- the reaction CO2* → CO* + O* on Ir(211) precovered with 9.1 O per nm², 1.09 nm² cell: RPBE//rev-vdW-DF2 (remark: the layer has a lower arrangement that the search missed; the layer rearranges into a higher form than its reference, and a lower one may exist; the search may have missed a lower arrangement of the layer; the reactant is unbound in this method, so this means little) forward activation barrier from the adsorbed reactant 2.13 eV